First-principles data

Compound, Space group, System, Functional, Remark, Result, measured
SnSi4C3Ge2, Cm, "Al substituting for Si (site 4 of 4), 1 in 12", PET-OMAD-S (machine-learned potential), -, substitutional energy 0.2 eV, -
Ta2V3CN4, I4/mmm, "(110) surface, 6.3 Å film", DFT-PBE, doubtful: it includes the strain energy of another functional's geometry, surface energy γ 1.2 J m⁻², -
zinc-blende HfC, F-43m, "In substituting for Hf, 1 in 16", DFT (r2SCAN), -, calculated maximum gap around the Fermi energy 0.664 eV; calculated ε(lowest unoccupied) − ε(highest occupied) 0.000 eV, -
SnPtS2SeTe, Pm, -, SevenNet-l3i5+D3(BJ) (machine-learned potential), doubtful: it relaxed to a cell whose proportions differ from the given one's by over 8%, mean atomic volume 23 Å^3/atom, -
AlGaIn₃Sb₅, R3m, "(112̄0)-oriented surface, 6.8-Å-thick slab", DFT-PBE, -, E_vac − E_CBM 4.5 eV, -
AlGaO₃, R3̄, "(101̄1)-oriented surface, 8.1-Å-thick slab", MS2, -, E_vac − E_CBM 4.3 eV, -
t-zirconia, -, -, HSE03, -, calculated maximum gap around the Fermi energy 5.458 eV; calculated ε(lowest unoccupied) − ε(highest occupied) 5.458 eV, band gap = 5.8 eV (tetragonal)
AlScYN₃, P3m1, "(112̄0)-oriented surface, 7.9-Å-thick slab", DFT-PBEsol, -, ionisation energy 3.2 eV, -
NiPtGeSi, Pmc2₁, -, DFT (LDA), -, calculated band gap 0.0 eV, -
ordered AlP₀.₅As₀.₅, P4̄m2, -, DFT-PBE, -, mean atomic volume 22 Å^3/atom, -
MgCd3S2Se2, Cm, "(010) surface, 10.5 Å film", DFT-PBEsol, -, surface energy γ 0.4 J m⁻², -
BCT-zinc oxide, -, "F_O, +3% biaxial strain in the (001) plane, 1/16 doping", DFT-PBEsol, -, "a-axis length 5.693 Å; c-axis lattice parameter 3.171 Å; doped-site bond distance d_avg, averaged over the 4 nearest neighbours 2.202 Å; relative change in volume per atom 1.135 %", -
sodium bismuth sulfide, R3̄m, "(112̄0)-oriented surface, 12.2-Å-thick slab", PBE+D3(BJ), -, ionisation energy 4.6 eV, -
galena (PbS), Fm-3m, "(001) surface, 18.0 Å film", DFT (r2SCAN), -, surface energy γ 0.2 J m⁻², -
antimony trisulfide, R3̄m, "2D slab, number of layers: 3", hybrid DFT (HSE06), -, ionisation energy 5.8 eV, -
W2Se3Te, P3m1, "Cl substituting for Se (site 2 of 3), 8.33% Cl", rev-vdW-DF2, -, "a-axis length 3.341 Å; c-axis lattice parameter 13.35 Å; doped-site bond distance d_avg, averaged over the 3 nearest neighbours 2.507 Å; relative change in volume per atom -1.097 %", -
PtSnSe₄, P3̄m1, "Sb_Sn, 1 out of 4", DFT (r2SCAN), doubtful: it includes the strain energy of another functional's geometry, substitutional energy 0.9 eV, -
Cd₆SSe₄Te, P3m1, "neutral Vac_Cd (site 6 of 6), 36-atom supercell", DFT-PBE, -, average displacement of first-nearest-neighbor atoms away from the defect site -0.082 Å; greatest distance moved by any host atom 0.138 Å, -
Ti₂Zr₂HfN₅, C2/m, "neutral Hf_Zr, 30 atoms per supercell, pure elements as reference", PET-OMat-S (machine-learned potential), -, formation energy -0.1 eV, -
ordered Sn₀.₅Si₀.₅O₂, P4̄2₁m, "(100)-oriented surface, 9.1-Å-thick slab", DFT (LDA), -, ionisation energy 7.6 eV, -
ordered Mg₀.₄Zn₀.₆O, R3m, -, DFT-PBE, -, a-axis length 3.271 Å; c-axis lattice parameter 39.83 Å, -
Hf₂S₂SeTe, P3m1, -, optB88-vdW, -, density of states within about 0.4 eV of the Fermi energy 0.196 states/eV per atom, -
α-quartz silica, P3₂21, "(0001)-oriented surface, 5.5-Å-thick slab", DFT (LDA), -, ionisation energy 8.6 eV, SiO2 (amorphous): ionisation energy = 9.4 eV
BN, P-6m2, "sheet, 1 layer", DFT (LDA), -, energy of cleavage 0.2 J m⁻², -